Within r²SCAN+rVV10 shifted to the HSE06 gap, NaCaBi (space group P-62m) is found to have a computed onset energy in excess of the band gap Eg of 0.29 eV, a direct-transition absorption onset at α = 10 × 10⁴ cm⁻¹ of 1.94 eV, a coefficient of direct absorption for 589 nm light of 13 per μm and a maximum theoretical PV efficiency for a 0.5-micrometer-thick absorber (direct absorption only) of 19.8 %.

Ag2Rb3CsSb2 (space group #6) was studied in r²SCAN+rVV10 shifted to the HSE06 gap, where its computed onset energy in excess of the band gap Eg equals 0.37 eV, its direct-transition absorption onset at α = 10 × 10⁴ cm⁻¹ equals 2.40 eV, its coefficient of direct absorption for 589 nm light equals 1.3 per μm and its maximum theoretical PV efficiency for a 0.5-micrometer-thick absorber (direct absorption only) equals 18.9 %.

PrLa2Na3Te6 (space group #12) was studied in r²SCAN+rVV10 shifted to the HSE06 gap (remark: 4f levels left out), where its computed onset energy in excess of the band gap Eg equals 0.78 eV, its direct-transition absorption onset at α = 10 × 10⁴ cm⁻¹ equals 2.76 eV, its coefficient of direct absorption for 589 nm light equals 0.00 per μm and its maximum theoretical PV efficiency for a 0.5-micrometer-thick absorber (direct absorption only) equals 6.0 %.

Within r²SCAN+rVV10 shifted to the HSE06 gap, AlGaZnTeSe3 (space group #1) is found to have a computed onset energy in excess of the band gap Eg of 0.16 eV, a direct-transition absorption onset at α = 10 × 10⁴ cm⁻¹ of 3.25 eV, a coefficient of direct absorption for 589 nm light of 0.00 per μm and a maximum theoretical PV efficiency for a 0.5-micrometer-thick absorber (direct absorption only) of 7.9 %.

Within r²SCAN+rVV10 shifted to the HSE06 gap, Hf2SeS3 (space group P-3m1) is found to have a computed onset energy in excess of the band gap Eg of 0.26 eV, a direct-transition absorption onset at α = 10 × 10⁴ cm⁻¹ of 2.59 eV, a coefficient of direct absorption for 589 nm light of 1.4 per μm and a maximum theoretical PV efficiency for a 0.5-micrometer-thick absorber (direct absorption only) of 20.1 %.

Fe2RbCl6 (space group #5) was studied in r²SCAN+U+rVV10 shifted to the HSE06 gap, where its computed onset energy in excess of the band gap Eg equals 0.78 eV, its direct-transition absorption onset at α = 10 × 10⁴ cm⁻¹ equals 3.08 eV, its coefficient of direct absorption for 589 nm light equals 0.11 per μm and its maximum theoretical PV efficiency for a 0.5-micrometer-thick absorber (direct absorption only) equals 9.2 %.

Within r²SCAN+rVV10 shifted to the HSE06 gap, dicesium pentasulfide (space group #19) is found to have a computed onset energy in excess of the band gap Eg of 0.03 eV, a direct-transition absorption onset at α = 10 × 10⁴ cm⁻¹ of 3.11 eV, a coefficient of direct absorption for 589 nm light of 0.00 per μm and a maximum theoretical PV efficiency for a 0.5-micrometer-thick absorber (direct absorption only) of 7.8 %.

Within r²SCAN shifted to the HSE06 gap, ZrCaLi2S4 (space group #10) is found to have a computed onset energy in excess of the band gap Eg of 0.31 eV, a direct-transition absorption onset at α = 10 × 10⁴ cm⁻¹ of 3.29 eV, a coefficient of direct absorption for 589 nm light of 0.85 per μm and a maximum theoretical PV efficiency for a 0.5-micrometer-thick absorber (direct absorption only) of 16.9 %.

CoZn2O4 (space group #91) was studied in r²SCAN+U shifted to the HSE06 gap, where its computed onset energy in excess of the band gap Eg equals 0.18 eV, its direct-transition absorption onset at α = 10 × 10⁴ cm⁻¹ equals 2.68 eV, its coefficient of direct absorption for 589 nm light equals 0.00 per μm and its maximum theoretical PV efficiency for a 0.5-micrometer-thick absorber (direct absorption only) equals 13.1 %.

RuNd3O7 (space group #38) was studied in r²SCAN shifted to the HSE06 gap (remark: 4f levels left out), where its computed onset energy in excess of the band gap Eg equals 0.14 eV, its direct-transition absorption onset at α = 10 × 10⁴ cm⁻¹ equals 3.06 eV, its coefficient of direct absorption for 589 nm light equals 0.00 per μm and its maximum theoretical PV efficiency for a 0.5-micrometer-thick absorber (direct absorption only) equals 9.1 %.

Within r²SCAN+rVV10 shifted to the HSE06 gap, CaGeBr (space group #166) is found to have a computed onset energy in excess of the band gap Eg of 0.82 eV, a direct-transition absorption onset at α = 10 × 10⁴ cm⁻¹ of 1.96 eV, a coefficient of direct absorption for 589 nm light of 13 per μm and a maximum theoretical PV efficiency for a 0.5-micrometer-thick absorber (direct absorption only) of 13.9 %.

cadmium(II) telluride (space group #136) was studied in r²SCAN shifted to the HSE06 gap + spin-orbit coupling, where its computed onset energy in excess of the band gap Eg equals 0.10 eV, its direct-transition absorption onset at α = 10 × 10⁴ cm⁻¹ equals 2.86 eV, its coefficient of direct absorption for 589 nm light equals 4.2 per μm and its maximum theoretical PV efficiency for a 0.5-micrometer-thick absorber (direct absorption only) equals 29.4 %.